{"compound": "amorphous InGaZnO4 of low density (4.75 g/cm³)", "system": "In atom (bonded to 5 O; 3.62 Å from the defect) at interstitial H (charge -1; as a hydroxyl; nearest metals Zn at 2.4 Å, In at 2.7 Å, In at 2.8 Å, Zn at 2.9 Å and In at 2.9 Å)", "method": "r2SCAN", "remark": "not checked against measurements; a learned potential made the glass; metals trap two of the electrons, and in HSE06 such forms are almost never as stable as charge +1; includes a lasting rearrangement of the glass; without the cell's charged background, about 0.2 eV higher per unit of positive charge; with the core hole its sign may differ", "initial-state In 1s binding-energy shift (relative to its element's mean in the defect-free film) [eV]": 0.02, "initial-state In 1s binding-energy shift (relative to the same atom without the defect) [eV]": 0.03}
{"compound": "hydroxylated m-HfO2(-111) with 2.3 terminal OH, 2.3 bridging OH and 2.3 adsorbed H2O per nm²", "system": "band of the O-H stretch of OH bonded to Hf (3 modes per cell), supercell cross-section 1.3 nm²", "method": "PBEsol", "remark": "not checked against measurements; rough, from few k-points", "infrared intensity (per cell, summed over both in-plane directions) [km/mol]": 28}
{"compound": "gas-phase ion-pair formation e⁻ + InMe(NMe2)2 → In(NMe2)2⁺ + CH3⁻ + e⁻", "method": "B2GP-PLYP-D3(BJ)//ωB97X-D3(BJ)", "remark": "not checked against measurements; a ground state's spin is unsure", "thermochemical threshold energy at 0 K [eV]": 8.96}
{"compound": "gas-phase reaction Ti(NMe2)3(hfac) → Ti(NMe2)3 + hfac", "system": "hfac: hexafluoroacetylacetonato", "method": "a collision-limit estimate on ωB97M(2)//PBE0-D3(BJ)", "remark": "not checked against measurements", "log10 of an upper bound on the high-pressure rate constant in s⁻¹ (200 °C)": -31.9, "log10 of an upper bound on the high-pressure rate constant in s⁻¹ (300 °C)": -22.6, "log10 of an upper bound on the high-pressure rate constant in s⁻¹ (400 °C)": -16.0}
{"compound": "Ge-Ge scission by H2O(l) (Ge model cluster: GeF3-GeH3)", "system": "model with 3 extra explicit waters, reacting associatively in pure water", "method": "B3LYP-D4/C-PCM", "remark": "this method missed its lab check; ωB97M-V's barriers for Ge and SiGe are far above those from measured etch rates", "Gibbs energy rise at 25 °C (between the two points that set ωB97M-V's barrier) [kJ/mol]": 213.8}
{"compound": "a-Al2O3 (7.2 OH/nm²)", "system": "C atom (bonded to 2 N, and to Al of the surface) of intact adsorbed 1,3-dimethylimidazol-2-ylidene, coverage 0.90 × 10¹⁴ cm⁻²", "method": "r2SCAN on r2SCAN+rVV10 geometries", "remark": "one small patch, and a learned potential made the glass; the surface is metastable, as it has a lower form", "Bader charge of C (ground state) [e]": 0.63, "Bader charge of C (with the core hole, counting its charge) [e]": -0.17, "adsorbate's gain of Bader electrons with the core hole (which overstates the charge transfer)": 0.13}
{"compound": "gaseous MoO2(CH3O)Cl", "method": "ωB97X-D3(BJ)", "dipole moment [D]": 3.64}
{"compound": "clean Co(0001)", "system": "reaction [C6H17N2Si]* + HfCl4 → Cl* + [C6H17N2Si]HfCl3* at a full inhibitor layer of bis(dimethylamino)dimethylsilane (bound by SiMe2(NMe2)2 → SiC6H17N2* + ½ H2; 0.7 per nm²), simulation cell cross-section 1.47 nm²", "method": "optB88-vdW//r2SCAN+rVV10", "remark": "not checked against measurements; from a constrained structure, not a true saddle", "transition-state energy (relative to the separated reactants) [eV]": -0.42, "activation barrier (from the adsorbed state) [eV]": 1.68}
{"compound": "electron attachment to an isolated TiCl3(OAc) molecule with dissociation into neutral TiCl3 and the OAc⁻ anion", "method": "PBE0-D3(BJ)//ωB97X-D3(BJ)", "remark": "not checked against measurements", "thermochemical threshold energy at 0 K [eV]": 0.83}
{"compound": "diamond-cubic Si (Fd-3m) with 3.12% of its atoms replaced by Sb (1.5×10²¹ cm⁻³)", "system": "periodic charge-neutral doping, pristine r2SCAN lattice constants, SOC not included", "method": "LAK on r2SCAN geometries", "remark": "not checked against measurements", "Fermi level above the conduction band edge [eV]": 0.352}
{"compound": "an isolated pair of neutral Be and Se atoms", "system": "lowest electronic state found, spin-unrestricted", "method": "scalar-relativistic r2SCAN", "net number of unpaired spins (0.4 Å apart)": 0.00, "net number of unpaired spins (0.45 Å apart)": 0.00, "net number of unpaired spins (0.5 Å apart)": 0.00, "net number of unpaired spins (0.6 Å apart)": 0.00, "net number of unpaired spins (0.7 Å apart)": 0.00, "net number of unpaired spins (0.8 Å apart)": 0.00}
{"compound": "Si–Si oxidation reaction between the HO2⁻ anion and the Si(SiH3)3–SiH3 molecular cluster model of silicon in water", "system": "3 additional explicit water molecules, 1 M etchant, stepwise oxidation", "method": "ωB97M-V/SMD//B3LYP-D4", "remark": "this method missed its lab check", "Gibbs energy of the first transition state relative to the separated reactants (Si-O forms, 25 °C) [kJ/mol]": 34.1, "Gibbs energy of the first intermediate relative to the separated reactants (with the bond whole, 25 °C) [kJ/mol]": 18.9, "Gibbs energy of the second transition state relative to the separated reactants (Si-Si breaks, 25 °C) [kJ/mol]": 33.6, "Gibbs energy of the second intermediate relative to the separated reactants (with the bond broken and nothing in its place, 25 °C) [kJ/mol]": 8.4, "Gibbs energy of the third transition state relative to the separated reactants (Si-O forms, O-O breaks and H transfer, 25 °C) [kJ/mol]": 37.3, "Gibbs energy of the product complex relative to the separated reactants (25 °C) [kJ/mol]": -471.8}
{"compound": "YCuAs2", "space_group": "P4/nmm, No. 129", "system": "r2SCAN-relaxed structure", "method": "LAK + Boltzmann transport with a constant relaxation time", "remark": "the same calculation in r2SCAN missed its lab check on Hall coefficients for a constant mean free path; the mean Hall coefficient's sign depends on the scattering that is assumed; so anisotropic that a polycrystal's value can lie far from the mean; numerically unsure, as it hardly conducts in one direction", "ordinary weak-field Hall coefficient at 295 K (negative if electron-like) (field along a) [×10⁻¹⁰ m³/C]": -8.32, "ordinary weak-field Hall coefficient at 295 K (negative if electron-like) (field along c) [×10⁻¹⁰ m³/C]": 0.638, "ordinary weak-field Hall coefficient at 295 K (negative if electron-like) (averaged over directions) [×10⁻¹⁰ m³/C]": -5.34}
{"compound": "gas-phase reaction [Al(OSiMe3)3]2 → 2 Al(OSiMe3)3", "method": "ωB97M(2)//PBE0-D3(BJ)", "remark": "not checked against measurements", "dissociation enthalpy at 298 K [kJ/mol]": 289.0}
{"compound": "a rearranged form of α-cristobalite SiO2(101) with NH2, after replacing 1.2 NH2 per nm² by Cl", "system": "1.63 nm² cell", "method": "r2SCAN+rVV10", "remark": "the surface is metastable, as it has a lower form", "number of broken back bonds in the cell": 0.0}
{"compound": "Co(cyclo[C(CHCH3)CHCHCHCH])(EtCp) adsorbed on Al/Co-terminated CoAl(110)", "method": "rev-vdW-DF2", "remark": "this method missed its lab check", "formation energy (against Co(s), CH4(g) and H2(g)) [eV]": 12.75}
{"compound": "wet-etch reaction in which HF2⁻(aq) breaks the Si-Si bond of silicon native oxide modeled as a SiH(OSiH3)2-SiH3 cluster", "system": "1 M etchant, 3 more waters treated explicitly, associative channel", "method": "ωB97M-V/SMD//B3LYP-D4", "remark": "this method missed its lab check; rough, as its top isn't a saddle", "Gibbs energy barrier at 25 °C (largest rise from the reactants or any minimum reached first) [kJ/mol]": 54.9, "log10 of the Eyring rate per bond in s⁻¹ (25 °C, 1 mol/L of etchant)": 3.2, "log10 of the second-order Eyring rate constant per bond in L mol⁻¹ s⁻¹ (25 °C, dilute limit)": 3.2}
{"compound": "aluminum and niobium co-doped o-HfO2 (Pbcn), dopant contents 6.25% Al and 6.25% Nb of cation sites", "system": "fully relaxed, single Hf28Al2Nb2O64 SQS", "method": "r2SCAN+rVV10", "volume per cation site [Å³]": 35.60}
{"compound": "bixbyite In2O3", "space_group": "Ia-3, No. 206", "system": "Ru_In, at the 8a Wyckoff position with 6 O nearest neighbours, average distance 2.18 Å", "method": "HSE06", "distance from the Ru atom to its nearest neighbour, O (charge 0) [Å]": 2.09, "displacement of the Ru atom from the lattice site (charge 0) [Å]": 0.00}
{"compound": "4-monolayer-thick MoSe2 nanosheet in an AbA-BcB-AbA-BaB arrangement", "system": "stacking written from the bottom layer up, anion sites capitalized", "method": "rev-vdW-DF2 with spin-orbit coupling", "remark": "not checked against measurements", "share of the conduction band minimum on layer 1 from the bottom [%]": 11, "share of the conduction band minimum on layer 2 from the bottom [%]": 26, "share of the conduction band minimum on layer 3 from the bottom [%]": 43, "share of the conduction band minimum on layer 4 from the bottom [%]": 20}
{"compound": "the gas-phase dissociation TaF4(NHtBu) → TaF4 + NHtBu", "method": "B2GP-PLYP-D3(BJ)//ωB97X-D3(BJ)", "remark": "not checked against measurements", "bond dissociation energy at 0 K [eV]": 4.19}
{"compound": "amorphous In-Ga-Zn oxide (In:Ga:Zn = 3:2:1)", "system": "O atom (of a hydroxyl; neighbours Ga at 2.02 Å (which has 5 O), Zn at 2.19 Å (5 O), In at 2.34 Å (4 O); H at 0.973 Å; 0.97 Å from the defect) at interstitial H (charge -1; as a hydroxyl; nearest metals Zn at 2.6 Å, Ga at 2.6 Å, In at 2.8 Å, Ga at 2.9 Å and Zn at 3.3 Å)", "method": "r2SCAN", "remark": "not checked against measurements; a learned potential made the glass; metals trap two of the electrons, and in HSE06 such forms are almost never as stable as charge +1; includes a lasting rearrangement of the glass; without the cell's charged background, about 0.2 eV higher per unit of positive charge; with the core hole its sign may differ", "initial-state O 1s binding-energy shift (relative to its element's mean in the defect-free film) [eV]": 0.41, "initial-state O 1s binding-energy shift (relative to the same atom without the defect) [eV]": 0.93}
{"compound": "Be-doped polar orthorhombic HfO2 (Pca2₁) with Be on 3.12% of cation sites and charge-compensating vacancies on 1.56% of O sites", "system": "zero stress, single Hf31BeO63 SQS, single domain, axis 1 ∥ long axis, axis 3 ∥ P (fluorite reference)", "method": "PBEsol", "remark": "not checked against measurements", "piezoelectric constant e33 [C/m²]": -1.61, "piezoelectric constant e31 [C/m²]": -1.51, "piezoelectric constant e32 [C/m²]": -1.47, "piezoelectric constant e15 [C/m²]": -0.16, "piezoelectric constant e24 [C/m²]": 0.61}
{"compound": "Y,Ti-codoped m-HfO2 (P21/c), 6.25% Y and 3.12% Ti per cation site, compensating V_O on 1.56% of O sites", "system": "fully relaxed, single Hf29Y2TiO63 SQS", "method": "PBEsol", "remark": "not checked against measurements", "shortest edge of the pseudocubic cell [Å]": 5.123, "middle edge of the pseudocubic cell [Å]": 5.180, "longest edge of the pseudocubic cell [Å]": 5.278}
{"compound": "reaction CCHCH2CHC* + O* → CCHCHCHC* + OH* on the Ir(111) surface", "method": "harmonic transition-state theory on r2SCAN+rVV10//rev-vdW-DF2", "remark": "the same calculation in rev-vdW-DF2 missed its lab check on barriers; a much lower path may exist", "log10 of the forward rate constant in s⁻¹ (200 °C, per site at unit coverages)": -0.8, "log10 of the forward rate constant in s⁻¹ (300 °C, per site at unit coverages)": 1.7, "log10 of the forward rate constant in s⁻¹ (400 °C, per site at unit coverages)": 3.4, "log10 of the backward rate constant in s⁻¹ (300 °C, per site at unit coverages)": 3.9}
{"compound": "Rb–Rb pair (neutral atoms, isolated)", "system": "lowest state identified, spin-unrestricted SCF", "method": "scalar-relativistic r2SCAN", "net number of unpaired spins (2.2 Å apart)": 0.00, "net number of unpaired spins (2.4 Å apart)": 0.00, "net number of unpaired spins (2.6 Å apart)": 0.00, "net number of unpaired spins (2.8 Å apart)": 0.00, "net number of unpaired spins (3 Å apart)": 0.00, "net number of unpaired spins (3.25 Å apart)": 0.00}
{"compound": "cell of 16 MgO formula units in the NaCl structure with 8 Sr substituting for Mg", "system": "single stress-free SQS cell, P1, axes apc ≤ bpc ≤ cpc", "method": "PBEsol on r2SCAN+rVV10 geometries", "remark": "this method missed its lab check", "optical permittivity along a": 3.64, "optical permittivity along b": 3.63, "optical permittivity along c": 3.62}
{"compound": "CHCCHCHC(ads) → CCHCHC(ads) + CH(ads) on Ni(111)", "method": "optB88-vdW//rev-vdW-DF2", "remark": "not checked against measurements", "reaction energy (each species adsorbed separately) [eV]": 0.43}
{"compound": "a-MoO3 surface (4.1 OH nm⁻²) representing the native oxide of molybdenum", "system": "reaction Ru(C6H6)(chd) → Ru(C6H6)* + chd (Ru(C6H6)(chd) = (benzene)(1,3-cyclohexadiene)ruthenium), 1.46 nm² supercell, gas pressure 10 Pa", "method": "transition-state theory on optB88-vdW//r2SCAN+rVV10", "remark": "r2SCAN+rVV10 missed its lab check on sticking probabilities; a lower path may exist; an upper limit; from a constrained structure, not a true saddle; one patch of a glass that a learned potential made; with estimated vibrations", "log10 of the rate constant of the reaction from the adsorbed state in s⁻¹ (250 °C)": -2.9}
{"compound": "zincblende AlN with 37.5% Sc cation substitution", "system": "fully relaxed, single Al30Sc18N48 SQS", "method": "PBEsol", "lattice constant a [Å]": 4.552}
{"compound": "wurtzite GaN with Ti on 12.5% of the cation sites and compensating vacancies on 4.17% of the cation sites", "system": "stress-free, one quasi-random Ga40Ti6N48 cell, single domain", "method": "r2SCAN+rVV10", "remark": "not checked against measurements", "piezoelectric constant e33 [C/m²]": 0.98, "piezoelectric constant e31 [C/m²]": -0.34, "piezoelectric constant e15 [C/m²]": -0.25, "piezoelectric constant e31,f of a clamped film [C/m²]": -0.65}
{"compound": "imidazole adsorbed on Si0.5Ge0.5(100)-(2×1), with one H on each dimer atom", "system": "undissociated, 0.82 molecules/nm²", "method": "HSE06-D3//r2SCAN+rVV10", "remark": "not checked against measurements; one random arrangement of the alloy", "adsorption energy (negative if bound) [eV]": -0.40}